Computed values

With HSE06 on r²SCAN geometries, we obtain for an O atom (neighbours Ga at 1.81 Å (which has 4 O), In at 2.07 Å (5 O), In at 2.11 Å (5 O); 3.23 Å from the defect) at an O vacancy (charge +1; the missing O was bonded to 2 In and 1 Ga; nearest metals In at 1.9 Å, In at 2.0 Å, Ga at 2.6 Å, Ga at 2.7 Å and In at 3.5 Å) in InGaZnO4 (amorphous) (remark: a learned potential made the glass) a net s spin on the atom (in its PAW sphere) of 0.004 electrons and a net p spin on the atom (in its PAW sphere) of 0.053 electrons.